According to r2SCAN meta-GGA, an O atom (of a hydroxyl; neighbours Ga at 2.00 Å (which has 5 O), In at 2.14 Å (6 O); H at 1.022 Å; 1.02 Å from the defect) at interstitial H (charge -1; as a hydroxyl; nearest metals In at 2.3 Å, Ga at 2.5 Å, Ga at 2.6 Å, Ga at 2.7 Å and Zn at 3.0 Å) in amorphous InGaZnO_x (In/Ga/Zn molar ratio 2/3/1) (remark: such values missed their lab check; a learned potential made the glass; metals trap two of the electrons, and in HSE06 such forms are almost never as stable as charge +1; includes a lasting rearrangement of the glass) has a quadrupole coupling C_Q of ¹⁷O of 5.24 MHz and a field-gradient asymmetry η of 0.22.

According to HSE06 on r²SCAN geometries, an O atom (bonded to 3 Ga; 3.08 Å from the defect) at interstitial H (charge -1; as a hydroxyl; nearest metals Ga at 2.2 Å, Ga at 2.4 Å, In at 2.7 Å, In at 3.0 Å and Ga at 3.2 Å) in amorphous InGaO_x (In/Ga = 1/5) (remark: such values missed their lab check; a learned potential made the glass; metals trap two of the electrons, and in HSE06 such forms are almost never as stable as charge +1; includes a lasting rearrangement of the glass) has a quadrupole coupling C_Q of ¹⁷O of 6.34 MHz.

At the HSE06 on r²SCAN geometries level, an O atom (of a hydroxyl; neighbours Zn at 1.96 Å (which has 4 O), Zn at 1.99 Å (4 O), In at 2.18 Å (4 O); H at 1.008 Å; 1.01 Å from the defect) at interstitial H (charge +1; as a hydroxyl; nearest metals Zn at 2.4 Å, Zn at 2.4 Å, In at 2.6 Å, Ga at 2.7 Å and In at 2.9 Å) in amorphous InGaZnO_x (In/Ga/Zn molar ratio 5/1/6) (remark: such values missed their lab check; a learned potential made the glass) shows a quadrupole coupling C_Q of ¹⁷O of -3.59 MHz and a field-gradient asymmetry η of 0.63.

According to r2SCAN meta-GGA, an O atom (bonded to 1 Ga and 2 Zn; 3.36 Å from the defect) at an O vacancy holding one H (charge +1; as H on metal; the missing O was bonded to 3 Ga; nearest metals Ga at 1.8 Å, Ga at 1.9 Å, Ga at 2.5 Å, Zn at 3.4 Å and Zn at 3.6 Å) in amorphous GaZnO_x (Ga/Zn = 1/2) (remark: such values missed their lab check; a learned potential made the glass; includes a lasting rearrangement of the glass) has a quadrupole coupling C_Q of ¹⁷O of 4.95 MHz and a field-gradient asymmetry η of 0.28.

According to r²SCAN with semicore states, an O atom (bonded to 2 Ga and 2 Zn at 1.88 to 2.14 Å) in amorphous GaZnO_x (Ga/Zn = 2/1) (quenched sample no. 6, free of defects) (remark: such values missed their lab check; a learned potential made the glass) has a quadrupole coupling C_Q of ¹⁷O of -4.04 MHz.

According to r2SCAN meta-GGA, an O atom (bonded to 4 Zn; 2.87 Å from the defect) at an O vacancy holding one H (charge -1; as H on metal; the missing O was bonded to 2 Ga and 1 Zn; nearest metals Ga at 1.6 Å, Zn at 2.0 Å, Ga at 2.9 Å, Zn at 3.0 Å and Zn at 3.3 Å) in amorphous GaZnO_x (Ga/Zn = 1/5) (remark: such values missed their lab check; a learned potential made the glass; metals trap two of the electrons, and in HSE06 such forms are almost never as stable as charge +1) has a quadrupole coupling C_Q of ¹⁷O of 2.48 MHz and a field-gradient asymmetry η of 0.56.

At the r2SCAN meta-GGA level, an O atom (bonded to 3 Ga; 3.73 Å from the defect) at interstitial H (charge +1; as a hydroxyl; nearest metals Ga at 2.4 Å, Ga at 2.5 Å, Ga at 2.7 Å, Ga at 3.1 Å and Ga at 3.4 Å) in amorphous Ga-Zn oxide (Ga:Zn = 5:1) (remark: such values missed their lab check; a learned potential made the glass; includes a lasting rearrangement of the glass) shows a quadrupole coupling C_Q of ¹⁷O of 5.97 MHz and a field-gradient asymmetry η of 0.27.

At the LAK on r²SCAN geometries level, an O atom (bonded to 3 In and 1 Zn; 1.93 Å from the defect) at interstitial H (charge -1; as a hydroxyl; nearest metals In at 2.5 Å, In at 2.6 Å, Zn at 2.6 Å, Zn at 2.7 Å and Zn at 2.7 Å) in amorphous InGaZnO_x (In/Ga/Zn molar ratio 3/1/2) (remark: such values missed their lab check; a learned potential made the glass; metals trap two of the electrons, and in HSE06 such forms are almost never as stable as charge +1; includes a lasting rearrangement of the glass) shows a quadrupole coupling C_Q of ¹⁷O of -2.10 MHz.